Task: estimate the HSE06 result for Sn<sub>Ga</sub> in Rh<sub>7</sub>Ga in Fm-3m (1 in 4).
Answer: electronic DOS in a window of about ±0.4 eV centered on the Fermi energy 0.664 states/eV per atom

Task: estimate the PBEsol result for V<sub>S</sub> (q = 0) (site 1 of 2) in Y<sub>4</sub>SiSeS<sub>2</sub> in P2/m (32-atom cell).
Answer: electronic DOS in a window of about ±0.4 eV centered on the Fermi energy 0.350 states/eV per atom

Task: estimate the PBEsol result for a neutral W vacancy in W2Mo5 in I4/mmm (35-atom cell).
Answer: electronic DOS in a window of about ±0.4 eV centered on the Fermi energy 0.591 states/eV per atom

Q: What does LDA give for Fe<sub>Mn</sub> in L12 MnPt<sub>3</sub> (1 in 8) (remark: doubtful)?
A: The electronic DOS in a window of about ±0.4 eV centered on the Fermi energy is 0.881 states/eV per atom.

Task: estimate the r2SCAN+SOC result for V<sub>Au</sub> (q = 0) (next to 6 Ag and 6 Au) in Au<sub>2</sub>Ag<sub>7</sub>InSn<sub>2</sub> in P3m1 (48-atom cell).
Answer: electronic DOS in a window of about ±0.4 eV centered on the Fermi energy 0.298 states/eV per atom

Q: What does BEEF-vdW give for Ta<sub>3</sub>NbSe<sub>8</sub> in P-3m1?
A: The electronic DOS in a window of about ±0.4 eV centered on the Fermi energy is 0.530 states/eV per atom and the mixing enthalpy with respect to P-3m1 TaSe<sub>2</sub> and P-3m1 NbSe<sub>2</sub> is -1.628 meV per atom.

Q: What does r2SCAN+D3(BJ)-ATM give for Si<sub>As</sub> (next to 1 B) in In<sub>3</sub>B<sub>2</sub>P<sub>2</sub>As<sub>3</sub> in Cm (1 in 9)?
A: The electronic DOS in a window of about ±0.4 eV centered on the Fermi energy is 0.083 states/eV per atom.

Q: What does BEEF-vdW give for In<sub>Zn</sub> in Co<sub>3</sub>ZnC in R-3m (1 in 7)?
A: The electronic DOS in a window of about ±0.4 eV centered on the Fermi energy is 0.937 states/eV per atom, the DOS spin polarization near E<sub>F</sub> is -26.22 %, the total magnetic moment per cell is 6.869 Bohr magnetons and the largest single-site spin moment (m<sub>max</sub>) is 0.427 Bohr magnetons.

Task: estimate the HSE06 result for V<sub>5</sub>S<sub>4</sub> in I4/m.
Answer: electronic DOS in a window of about ±0.4 eV centered on the Fermi energy 0.409 states/eV per atom

Q: What does PBEsol give for ScVO3 in R3c?
A: The electronic DOS in a window of about ±0.4 eV centered on the Fermi energy is 0.475 states/eV per atom, the DOS spin polarization near E<sub>F</sub> is 94.82 %, the largest single-site spin moment (m<sub>max</sub>) is 1.753 Bohr magnetons and the mixing enthalpy with respect to R-3c V<sub>2</sub>O<sub>3</sub> and R-3c Sc<sub>2</sub>O<sub>3</sub> is 48.26 meV per atom.

Task: estimate the SCAN+rVV10 result for ScPd<sub>6</sub>Ge<sub>2</sub> in P-62m.
Answer: electronic DOS in a window of about ±0.4 eV centered on the Fermi energy 0.300 states/eV per atom

Q: What does r²SCAN give for AgCu<sub>2</sub> in Cm?
A: The electronic DOS in a window of about ±0.4 eV centered on the Fermi energy is 0.284 states/eV per atom.

Task: estimate the r2SCAN+SOC result for Al<sub>Zn</sub> in Pt<sub>2</sub>CuZn in P4/mmm (1 in 8) (remark: doubtful: the average over energy may be far from the value at the Fermi level itself, and can even change the other way).
Answer: electronic DOS in a window of about ±0.4 eV centered on the Fermi energy 0.474 states/eV per atom

Task: estimate the PBEsol result for Zr<sub>Ta</sub> in HfTa<sub>2</sub>Nb<sub>2</sub>C<sub>5</sub> in R-3m (1 in 8).
Answer: electronic DOS in a window of about ±0.4 eV centered on the Fermi energy 0.295 states/eV per atom

Task: estimate the AM05 result for Sn<sub>Ga</sub> in Hf<sub>2</sub>Zn<sub>2</sub>Ga in P4/mbm (1 in 6).
Answer: electronic DOS in a window of about ±0.4 eV centered on the Fermi energy 0.478 states/eV per atom

Task: estimate the r2SCAN+SOC result for V<sub>Pt</sub> (q = 0) in Mo<sub>2</sub>RhPt in Pmm2 (32-atom cell).
Answer: electronic DOS in a window of about ±0.4 eV centered on the Fermi energy 0.703 states/eV per atom

Task: estimate the HSE06 result for a neutral N interstitial in CaPt3B in P-6m2 (30-atom cell).
Answer: electronic DOS in a window of about ±0.4 eV centered on the Fermi energy 0.234 states/eV per atom

Q: What does rSCAN give for S substituting for N in Ga2NAs in R3m (1 in 7)?
A: The electronic DOS in a window of about ±0.4 eV centered on the Fermi energy is 0.099 states/eV per atom.

Q: What does HSE06 give for Ta<sub>3</sub>Co<sub>6</sub>AsP<sub>5</sub> in P31m (middle pair)?
A: The electronic DOS in a window of about ±0.4 eV centered on the Fermi energy is 0.372 states/eV per atom.

Q: What does HSE06 give for a neutral Ga-on-Hf antisite in HfZnGa6 in P4/mmm (32-atom cell)?
A: The electronic DOS in a window of about ±0.4 eV centered on the Fermi energy is 0.327 states/eV per atom.

Q: What does PBEsol give for Cu<sub>Au</sub> (site 1 of 3) in Ba<sub>3</sub>Au<sub>4</sub> in R-3 (1 in 16)?
A: The electronic DOS in a window of about ±0.4 eV centered on the Fermi energy is 0.545 states/eV per atom.

Task: estimate the BLYP result for Ni<sub>5</sub>Sn in R32.
Answer: electronic DOS in a window of about ±0.4 eV centered on the Fermi energy 1.487 states/eV per atom, DOS spin polarization near E<sub>F</sub> -10.21 % and largest single-site spin moment (m<sub>max</sub>) 0.147 Bohr magnetons

Q: What does r2SCAN+rVV10 give for Mo<sub>2</sub>Ru<sub>3</sub>Ni in Cm?
A: The electronic DOS in a window of about ±0.4 eV centered on the Fermi energy is 0.972 states/eV per atom.

Q: What does HSE06 give for a neutral titanium-on-silver antisite defect in ZrTi2AgN in P4/mmm (30-atom supercell)?
A: The electronic DOS in a window of about ±0.4 eV centered on the Fermi energy is 0.487 states/eV per atom.